Computed values

| compound | theory | remark | harmonic free energy of adsorption at 10 Pa (200 °C) [eV] | harmonic free energy of adsorption at 10 Pa (300 °C) [eV] | harmonic free energy of adsorption at 10 Pa (400 °C) [eV] |
|---|---|---|---|---|---|
| CH3CH(CH3)NCHCH3 adsorbed on Al-terminated Ni2Al3(10-11) | optB88-vdW//rev-vdW-DF2 | the same calculation in rev-vdW-DF2 missed its lab check on binding energies | -0.91 | -0.61 | -0.32 |
| AlH2Cp adsorbed on Al/Cu-terminated θ-CuAl2(101) | RPBE//rev-vdW-DF2 | the same calculation in rev-vdW-DF2 missed its lab check on binding energies | 0.77 | 1.03 | 1.30 |
| Al(N(CH3)2)2F adsorbate on the Al-terminated ZrAl3(110) surface (D0₂₃ structure) | rev-vdW-DF2 | this method missed its lab check on binding energies | -1.52 | -1.20 | -0.89 |
| IrF4/Ir(100) | r2SCAN+rVV10//rev-vdW-DF2 | the same calculation in rev-vdW-DF2 missed its lab check on binding energies | -2.03 | -1.75 | -1.49 |
| Al(C2H5)2Cp adsorbed on Al-terminated NiAl(100) | r2SCAN+rVV10//rev-vdW-DF2 | the same calculation in rev-vdW-DF2 missed its lab check on binding energies; an adsorbate's ring lies on the surface, and has nearly left its metal | -1.53 | -1.20 | -0.87 |
| SiHI3 adsorbed on Si-terminated HfSi(210) (axes b < c < a) | RPBE//rev-vdW-DF2 | the same calculation in rev-vdW-DF2 missed its lab check on binding energies; an adsorbate has partly split; some starts fell apart, so it may be short-lived | 0.37 | 0.64 | 0.90 |
| CH2CO adsorbed on Al/Ru-terminated RuAl(110) | r2SCAN+rVV10//rev-vdW-DF2 | the same calculation in rev-vdW-DF2 missed its lab check on binding energies; some starts fell apart, so it may be short-lived; the slab's lower magnetic state isn't used | -1.01 | -0.74 | -0.46 |
| Al(CH3CH(CH2)CH3)I2 adsorbed on Al/Cu-terminated η2-CuAl(001) (axes b < c < a) | RPBE//rev-vdW-DF2 | the same calculation in rev-vdW-DF2 missed its lab check on binding energies | 0.28 | 0.57 | 0.86 |
| Ti(CH3CH(CH3)O)4 adsorbed on Si/Ti-terminated C54-TiSi2(131) (axes a < b < c) | rev-vdW-DF2 | this method missed its lab check on binding energies | -1.99 | -1.64 | -1.29 |
| RhCp(CO)2 adsorbed on Rh(100) | optB88-vdW//rev-vdW-DF2 | the same calculation in rev-vdW-DF2 missed its lab check on binding energies; an adsorbate's ring lies on the surface, and has nearly left its metal | -2.59 | -2.28 | -1.98 |
| cyclo[CH(SiI3)CHCHCHCH] adsorbed on Si/Ti-terminated Ti5Si3(0001) | rev-vdW-DF2 | this method missed its lab check on binding energies; the program warned about an electronic state; some starts fell apart, so it may be short-lived | -0.99 | -0.67 | -0.35 |
| Zn(C2H5)F/Pt(111) | r2SCAN+rVV10//rev-vdW-DF2 | the same calculation in rev-vdW-DF2 missed its lab check on binding energies | -0.39 | -0.15 | 0.09 |